Computed values

PBEsol ΔSCF on r²SCAN+rVV10 geometries gives a surface Zr atom (bonded to 6 O; 0.9 Å below the adsorbate-free surface's top heavy atom) beside reacted SiMe3Cl (split into C3H9Si (on O) and Cl (on Zr)) on bare monoclinic-phase ZrO2 (001) substrate (0.93 nm⁻² coverage) (remark: its lab check passed, but had no case like this; the surface is metastable, as it has a lower form; its calibration, in a metal, may not carry over; other products may be lower; less sure for a transition metal in a compound) a BE(Zr 3d5/2) relative to E_vac of the surface prior to adsorption (single-line experimental calibration) of 186.90 eV.